First-principles data

Task: estimate the SCAN+rVV10 result for ZrSnPtS4Se2 [Cm] (remark: doubtful: the cell and its end members may not have kept one structure).
Answer: energy of mixing from ZrSn2S4Se2 and ZrPt2S4Se2 in the Cm structure 11.63 meV/atom